Computed values

Task: estimate the rev-vdW-DF2 result for TMA/Au(111) (clean surface) (adsorbed as the whole molecule, 0.86 per square nanometre) (remark: the real surface's reconstruction is left out).
Answer: shortest bond from adsorbate Al to surface Au 2.66 Å